DFT results

At the LC-ωPBE-D3(BJ)/SMD//B3LYP-D4 level, the oxidation of the Ge–H bond in the Ge cluster model Ge(GeH3)(OH)2-H by H2O2 in aqueous solution (3 further explicit waters, etchant at 1 mol/L, an alternative to the lowest path found, one-step oxidation) (remark: this method missed its lab check; ωB97M-V's barriers for Ge and SiGe are far above those from measured etch rates) shows a ΔG‡ at 25 °C (maximum rise in G from the reactants or any prior minimum) of 188.0 kJ/mol.

According to r2SCAN-D4/SMD//B3LYP-D4, the aqueous-phase reaction of Si(OH)3-OH with water that breaks the Si–O bond (1 further explicit water, in pure water, associative path) (remark: this method missed its lab check) has a ΔG‡ at 25 °C (maximum rise in G from the reactants or any prior minimum) of 93.2 kJ/mol and a log10 of the pseudo-first-order Eyring rate constant per bond in s⁻¹ at 25 °C in pure water of -3.5.